Computed values

Ac2SeTeBr2 in P-3m1
functional: DFT-HSE06
formation energy: -1.92 eV/atom

CdI2-type HfS2, uniaxially strained by -2% along [0001]
functional: CHGNet 0.3.0+D3(BJ) (machine-learned potential)
volume: 21.6 Å³/atom